Simulation summary

Calculations on GaAs(100) with a Sr₃Ti₂O₇(001) overlayer with r2SCAN+rVV10 yield a work of separation W_sep of 1.13 J/m^2, a shortest interfacial contact distance of 1.89 Å and a potential step due to the interface dipole of -2.92 eV.
With r2SCAN+rVV10, we obtain for Zr₂Si(101) with an YB₆(110) overlayer a work of separation W_sep of 3.81 J/m^2, a shortest interfacial contact distance of 1.94 Å and an interfacial contact potential of 2.12 eV.
With r2SCAN+rVV10, we obtain for Cmcm HfSi2(010) on Fm-3m TiN(100), fit 2 a work of separation W_sep of 2.15 J/m^2, a shortest interfacial contact distance of 1.88 Å and an interfacial contact potential of 0.866 eV.
Calculations on InAs(110) with an InP(110) overlayer with r2SCAN+rVV10 yield a work of separation W_sep of 1.51 J/m^2, a shortest interfacial contact distance of 2.56 Å and a potential step due to the interface dipole of 0.122 eV.
Calculations on Mg₄Ta₂O₉(0001) with a tetragonal GeO₂(101) overlayer with r2SCAN+rVV10 yield a work of separation W_sep of 0.871 J/m^2, a shortest interfacial contact distance of 2.04 Å and a potential step due to the interface dipole of 0.121 eV.
Calculations on XeF₂(110) with a SrMg₂As₂(0001) overlayer with r2SCAN+rVV10 yield a work of separation W_sep of 1.37 J/m^2, a shortest interfacial contact distance of 1.80 Å and a potential step due to the interface dipole of -1.52 eV.
With r2SCAN+rVV10, we obtain for hexagonal GaN(0001)A with an InGaO₃(0001) overlayer a work of separation W_sep of 2.84 J/m^2, a shortest interfacial contact distance of 1.83 Å and a potential step due to the interface dipole of 2.20 eV.
Calculations on Au(111) with an AlB₂(0001) overlayer with r2SCAN+rVV10 yield a work of separation W_sep of 2.88 J/m^2, a shortest interfacial contact distance of 2.60 Å and an interfacial contact potential of -0.992 eV.
Calculations on monoclinic BiVO₄(010) with a Li₃P(0001) overlayer with r2SCAN+rVV10 yield a work of separation W_sep of 0.908 J/m^2, a shortest interfacial contact distance of 1.88 Å and a potential step due to the interface dipole of -1.99 eV.
Calculations on HfTe₂(0001) with an Al(100) overlayer, lattice match 2 with r2SCAN+rVV10 yield a work of separation W_sep of 0.423 J/m^2, a shortest interfacial contact distance of 3.05 Å and an interfacial contact potential of -0.409 eV.
Calculations on BAs(110) with a Ti₂InN(0001) overlayer with r2SCAN+rVV10 (remark: this method failed a lab check: work of separation) yield a work of separation W_sep of 3.56 J/m^2.
Calculations on CaZn₂As₂(101̄1) with a tetragonal PbTiO₃(100) overlayer with r2SCAN+rVV10 yield a work of separation W_sep of 1.15 J/m^2, a shortest interfacial contact distance of 2.11 Å and a potential step due to the interface dipole of -0.489 eV.
With r2SCAN+rVV10, we obtain for Cu(111) with a Ti₂InN(0001) overlayer a work of separation W_sep of 4.29 J/m^2, a shortest interfacial contact distance of 2.42 Å and an interfacial contact potential of -0.101 eV.
Calculations on Sr₂SnS₄(010) with a cubic GeTe(110) overlayer, lattice match 2 with r2SCAN+rVV10 yield a work of separation W_sep of 0.445 J/m^2, a shortest interfacial contact distance of 2.54 Å and a potential step due to the interface dipole of 0.755 eV.
Calculations on K₂UO₄(001) with a SrS(100) overlayer with r2SCAN+rVV10 yield a work of separation W_sep of 0.759 J/m^2, a shortest interfacial contact distance of 2.75 Å and a potential step due to the interface dipole of 1.85 eV.
Calculations on SiC(111)A (F4̄3m) with a Ba₃Nb₂O₈(0001) overlayer, lattice match 2 with r2SCAN+rVV10 yield a work of separation W_sep of 2.64 J/m^2, a shortest interfacial contact distance of 1.72 Å and a potential step due to the interface dipole of -3.77 eV.